Simulation summary

| Formula | Symmetry | System | Method | Calculated smallest direct gap [eV] | measured |
|---|---|---|---|---|---|
| ferroelectric orthorhombic HfO2 | - | +2% equibiaxial strain in (100), other strain components zero | DD-RSH-CAM | 7.318 | unstrained HfO2 (phase not stated): smallest direct gap 5.9 eV |
| Mg2PbSiP4 | #82 | keeping the Mg2PbSiAs4 lattice | HISS | 1.968 | - |
| Sc2Te2Se | #9 | - | PBEsol | 0.394 | - |
| Ag2SrGeCl6 | #146 | - | evGW0@PBEsol | 4.886 | - |
| BaSb2Al2O7 | #155 | uniaxial strain ∥ [11-20]: +1.2% | AM05 | 3.587 | - |
| Mg2SnPbS2Se2 | #8 | uniaxially strained by +2% along [001], zero transverse strain | WC | 1.271 | - |
| ordered Ga0.5Al0.5N | #160 | uniaxial strain ∥ [11-20]: +1% | LDA | 2.778 | - |
| MgSnBr6 | #148 | (0001) biaxial strain, ε = -1.5% | LDA | 1.178 | - |
| NiAs-type MgS | - | - | HSE06 | 4.645 | - |
| wurtzite MgTe | P63mc | +3% biaxial strain in the (0001) plane, other dimensions held | PBEsol | 2.041 | unstrained MgTe (β, wurtzite, P63mc): band gap 3.49 eV (direct) |
| 6H-ZnS | - | at 3 gigapascals | HSE06 | 3.492 | ZnS (6H, P63mc) at ambient pressure: band gap 3.84 eV |
| CaHgO2 | #194 | - | DD-RSH-CAM+SOC | 5.451 | - |